Sc₄S [No. 166] (at 0.5 GPa) was studied in MACE-MPA-0 (machine-learned potential), where its lowest optical phonon at the zone centre (negative if imaginary) equals 73.92 cm⁻¹. Within PBEsol, Ta₂GeC [No. 194] is found to have a formation energy of -0.58 eV per atom.